AM05 gives Al2GaPAs2 (Imm2, #44) (remark: doubtful: it includes the strain energy of another functional's geometry) an energy relative to the composition-weighted average of Ga3PAs2 and Al3PAs2 in their Imm2 forms of 6.512 meV atom⁻¹.
optB88-vdW predicts that ordered In0.5Ga0.5As(11-20) (P3m1, #156) (6.3 Å thick film) has an ionization potential of 5.29 eV.
PBE+D3 predicts that BiSbS2Br2 (Pmn2_1, #31) (remark: doubtful: it includes the strain energy of another functional's geometry) has an E_form of -0.64 eV per atom.
SevenNet-0 (machine-learned potential) gives In substituting for Zn (site 2 of 2) in MgCdZn2S4 (R3m) (1 in 8) a ΔE_sub of 0.41 eV.